Q: What does HSE06 give for Al on the Hf site complexed with H in an interstitial position in monoclinic hafnium oxide (net spin moment: 1 μB for charge -1, 0 μB for charge -2, metastable defect configuration for charge -1) (remark: one charge is never the lowest (negative U); it has rearranged away from the named sites; the host also self-traps holes; such energies were too low in their lab check)?
A: The vertical emission energy if radiative (hole capture at charge -2) is 1.12 eV and the vertical photoionization energy (hole release from charge -1) is 4.71 eV.